Crystal & Symmetry & Method & Remark & Energy of mixing from MnB2 and WB2 in the R-3m structure [meV/atom] \\
\hline
MnWB$_4$ & P2$_1$/m, no. 11 & r²SCAN & doubtful & -3.834 \\